{"formula": "AsMnTe", "sg": "#14", "xc": "HSE06", "theoretical electronic band gap [eV]": 0.00}
{"formula": "GeLuO6Sb", "sg": "#149", "xc": "HSE06", "theoretical electronic band gap [eV]": 5.40}
{"formula": "AlBO3", "sg": "#15", "xc": "HSE06", "theoretical electronic band gap [eV]": 8.59}
{"formula": "B2K3Nb3O12", "sg": "#157", "xc": "HSE06", "theoretical electronic band gap [eV]": 3.92}
{"formula": "AlCu2GaS4", "sg": "#82", "xc": "HSE06", "theoretical electronic band gap [eV]": 2.66}
{"formula": "BrCaFeO2", "sg": "#12", "xc": "r2SCAN+rVV10", "theoretical electronic band gap [eV]": 1.72}
{"formula": "At2Hg3Te2", "sg": "#166", "xc": "HSE06", "theoretical electronic band gap [eV]": 2.03}
{"formula": "As3CaCu3Mg2", "sg": "#160", "xc": "HSE06", "theoretical electronic band gap [eV]": 0.49}